Crystal & Symmetry & System & Functional & Result \\
\hline
tetragonal Tl$_2$TiFCl$_4$ & #123 & neutral F monovacancy, 32-site supercell & HSE06 & calculated E$_{LUMO}$ − E$_{HOMO}$ 2.188 eV; net spin magnetization integrated over the cell 5 Bohr magnetons; largest atomic spin magnetic moment 1.151 Bohr magnetons \\
cubic ZrFe$_2$Si & #225 & neutral Zr monovacancy, 32-site supercell & B1WC & calculated E$_{LUMO}$ − E$_{HOMO}$ 0.000 eV; net spin magnetization integrated over the cell 20 Bohr magnetons; largest atomic spin magnetic moment 2.430 Bohr magnetons \\
monoclinic CuI$_2$O$_6$ & #11 & neutral O monovacancy (site 3 of 4), 36-site supercell & DD-RSH-CAM & calculated E$_{LUMO}$ − E$_{HOMO}$ 3.644 eV; net spin magnetization integrated over the cell 4 Bohr magnetons; largest atomic spin magnetic moment 0.892 Bohr magnetons \\
rhombohedral WMoS$_2$Te$_2$ & #160 & Br substituting for S (next to 3 Mo), 1 in every 8 substituted & PBEsol & calculated E$_{LUMO}$ − E$_{HOMO}$ 0.000 eV \\
Hf2Co12Si7 & P-6 & - & HSE06 & calculated E$_{LUMO}$ − E$_{HOMO}$ 0.000 eV \\
Ag2CdSnS4 & I-42m & As substituting for S, 1 in 16 & r2SCAN+D3(BJ) & calculated E$_{LUMO}$ − E$_{HOMO}$ 0.000 eV \\
trigonal Ge$_{11}$Si$_5$ & #156 & - & PBEsol & calculated E$_{LUMO}$ − E$_{HOMO}$ 0.033 eV \\
Ga8P6AsSb & Amm2 & N substituting for P (site 3 of 3), 16.7% N & SCAN+rVV10 & calculated E$_{LUMO}$ − E$_{HOMO}$ 0.000 eV \\